With ωB97M-V//r²SCAN+rVV10, we obtain for the reaction Zn(tfac)* + Cl* → Zn vacancy + ZnCl(tfac)(g) (tfac = trifluoroacetylacetonate) at a top Zn atom (originally bonded to 4 Cl) on δ-ZnCl2(100) (1.82 nm² cell) (remark: not checked against measurements) an etch product desorption energy of 2.28 eV.
With HSE06 on r²SCAN geometries, we obtain for an O atom (bonded to 2 In and 2 Ga at 1.89 to 2.29 Å) in non-crystalline In-Ga oxide of metal composition In:Ga = 1:5 (non-defective cell, melt-quench realization 6) (remark: such values missed their lab check; a learned potential made the glass) a nuclear quadrupole coupling constant C_Q of ¹⁷O of -2.14 MHz.
With ωB97X-D3(BJ), we obtain for the product complex of the gas-phase silylation InF3 + SiH2Cl2 → In(SiHCl2)F2 + HF (singlet) a r(In–F) of the scissile bond of 2.34 angstrom, a MBO of the In–F bond that breaks in the reaction of 0.28, a r(H–Si) of the scissile bond of 4.14 angstrom, a MBO of the H–Si bond that breaks in the reaction of 0.00, an In–Si distance (bond formed in the reaction) of 2.51 angstrom and a Mayer bond order of the In–Si bond formed in the reaction of 0.90.
Calculations on the band of the torsion of OH bonded to Si (mixed with the bend of OH bonded to Si; the higher in wavenumber of 2 such; one mode per cell) at the reacting site after the step Hf-O-H* + SiH(NMe2)3 → Hf-O-SiH(NMe2)2* + HNMe2 (earlier: HfCl4 binds at O-H and loses Cl as HCl, then H2O replaces the grafted group's Cl with OH, releasing HCl (three times)) on α-cristobalite SiO2(101) surface with 4.9 single silanol groups per nm² (slab model with a cell area of 1.6 nm²) with rev-vdW-DF2 (remark: not checked against measurements; the product may have lower forms) yield an IR intensity per cell with the field normal to the surface of 29 km/mol.
With r²SCAN+rVV10//rev-vdW-DF2, we obtain for the reaction Ti(N(CH3)2)2Cl2(g) + 3 SiH3Cl(g) → TiSi2(s) + 2 CH3NCH2(g) + SiCl2(g) + 4 H2(g) + 3 HCl(g) (remark: this method missed its lab check, putting depositions too far uphill) an electronic contribution to the reaction energy of 7.09 eV, a Gibbs reaction energy at 200 °C, all gases at 1 bar each of 3.02 eV, a Gibbs reaction energy at 300 °C, all gases at 1 bar each of 2.28 eV and a Gibbs reaction energy at 400 °C, all gases at 1 bar each of 1.54 eV.
With HSE06 on r²SCAN geometries, we obtain for an In atom (bonded to 6 O; 2.61 Å from the defect) at two interstitial H from a split H2 (charge 0; as one H on metal and a hydroxyl; the metals nearest to either H are Zn at 1.7 Å, Zn at 2.0 Å, In at 2.5 Å, In at 2.6 Å and In at 2.6 Å) in non-crystalline In–Ga–Zn oxide with [In]:[Ga]:[Zn] = 5:1:3 (remark: such values missed their lab check, which had only other elements; a learned potential made the glass; the sign means little, as η is near 1) a C_Q(¹¹⁵In) of 171 MHz.
With PBEsol on HSE06 geometries, we obtain for Al_{Hf}-W_{Hf} in monoclinic HfO2 (P21/c) (charge -1, spin 1, about C1 symmetry, nucleus: Al with 6 O at 1.85 to 2.12 Å, part of the defect, 3.35 Å from the atom with the most spin) (remark: the sign means little, as η is near 1) a ²⁷Al C_Q of 2.53 MHz.
Calculations on the reaction N2H4* → NH2NH* + H* on Mo(321) precovered with 6.3 Br per nm² (1.11 nm² cell) with harmonic transition-state theory on RPBE//rev-vdW-DF2 (remark: the barrier may be too high, as the path starts above the reactants' lowest state; any barrier to entering the layer is left out) yield a decadic logarithm of the reactive sticking coefficient at 300 °C in the absence of blocking by the layer of -6.2.
Calculations on the reaction Ru(CH3)Cp(CO)2* → Ru(CH3)(CO)2* + (Cp)* on Ru(0001) precovered with 10.1 O per nm² (periodic surface cell of 1.59 square nanometres) with rev-vdW-DF2 (remark: this method missed its lab check on clean surfaces' barriers; DFT didn't follow the whole path) yield a barrier height from the adsorbed reactant to the transition state of 2.23 eV and a saddle-point energy with respect to the gaseous reactant of 0.99 eV.
Calculations on a Zn atom (bonded to 4 O; 3.48 Å from the defect) at an O vacancy holding two H (charge 0; as one H on metal and a hydroxyl; the missing O was bonded to 2 In and 1 Ga; nearest metals Ga at 1.9 Å, In at 2.3 Å, In at 2.5 Å, Zn at 3.2 Å and Zn at 3.8 Å) in non-crystalline In–Ga–Zn oxide with [In]:[Ga]:[Zn] = 5:1:6 with r²SCAN (remark: such values missed their lab check; a learned potential made the glass; it may ionize in a larger cell) yield a ⁶⁷Zn quadrupole coupling C_Q (eQV_zz/h) of 22.0 MHz and a η_Q of 0.76.
With PBEsol, we obtain for a 4-atom In cluster on β-Si3N4(10-10) with 4.5 NH2 and 4.5 NH per nm² (lowest-energy structure found, unreacted with the surface) (remark: the same calculation in r2SCAN+rVV10 missed its lab check) a −E_form per atom of the adsorbed cluster, relative to isolated adatoms (positive = stable) of 1.03 eV, an E_bind per atom, free-atom reference (positive = stable) of 1.79 eV and a ΔE of fission into supported clusters of size 2 and 2 of 2.42 eV.
Calculations on Cl elimination from adsorbed IrCl(CO)3 to adsorbed Ir(CO)3 on Si-terminated IrSi(011) (lattice axes b < a < c) carrying 7.6 preadsorbed Si/nm² (periodic surface cell of 1.57 square nanometres) with rev-vdW-DF2 (remark: this method missed its lab check on clean surfaces' barriers; an adsorbed state may be short-lived; it may split as it lands; no saddle, as the path falls straight to the products; the top lies below the separated reactants or products) yield an E_max(proposed path) − E(adsorbed reactant) of -0.07 eV.
Calculations on [MoO(C4H4O6)(OH)(H2O)2] dissolved in water (octahedral, doublet, ligand bound by 1 alcohol O and 1 carboxyl O, protonated at alcohol O and carboxyl O; ligand, in any protonation state: L-tartrate) with ωB97M-V/SMD//B3LYP-D4 with 12 explicit outer waters yield a summed IAO partial charge of the outer waters of 0.21 e.
With HSE06 on r²SCAN+rVV10 geometries, we obtain for zb-AlN:Mg,Mo with Mg on 6.25% and Mo on 2.08% of cation sites (zero external stress, random alloy modelled by one Al44Mg3MoN48 SQS) (remark: not checked against measurements) a valence-band-edge shift from the wurtzite phase, referenced to the anions of 0.01 eV and a conduction band minimum relative to that of the wurtzite phase, anion-aligned of 0.26 eV.
Calculations on an O atom (bonded to H and C, and to Al of the surface) of intact adsorbed iPrOH on clean Al(111) surface (adsorbed at a surface density of 0.91 × 10¹⁴ per cm²) with r²SCAN+rVV10 yield a r(O-H) of 0.97 angstrom, a r(O-C) of 1.47 angstrom, an O(adsorbate)-Al(surface) bond distance of 2.00 angstrom and a vertical offset Δz from the highest non-H atom of the pre-adsorption surface of 2.3 angstrom.
With HSE06//r²SCAN+rVV10, we obtain for the reaction H(g) → H(surface) on diamond(111), with one H on each top C atom, after adsorbing 4.6 H per nm² (in-plane supercell area: 0.88 nm2) (remark: r2SCAN+rVV10 missed its lab check on metals; a rebuilt layer, which a real surface needn't reach) an average ΔE of reaction over the coverage range from zero to the present coverage of -1.43 eV.